* Au8Cu4Bi (C2/m), point defect Bi(Au)⁰ (site 2 of 4), 26-site supercell, all Δμ = 0 relative to the elemental phases: MACE-MPA-0 (machine-learned potential) E_f 0.3 eV
* TiNiZnIn (F-43m), point defect V(Ni)⁰, 32-site supercell, all Δμ = 0 relative to the elemental phases: GAM (remark: doubtful: it includes the strain energy of another functional's geometry) E_f 2.2 eV
* RaAg2SnSe4 (I222), point defect Se(Sn)⁰, 32-site supercell, all Δμ = 0 relative to the elemental phases: DFT-HSE06 (remark: doubtful: it includes the strain energy of another functional's geometry) E_f 3.0 eV
* Zn3Al2Sn3N8 (P-4), point defect Al(i)⁰, 32-site supercell, all Δμ = 0 relative to the elemental phases: PET-OMat-S+D3(BJ) (machine-learned potential) E_f 2.7 eV